Simulation summary

Task: estimate the Stillinger-Weber (force field) result for HgZn3Se2Te2 [Pmm2] (remark: without LO-TO splitting).
Answer: highest phonon wavenumber at q = 0 (without LO–TO splitting) 308 1/cm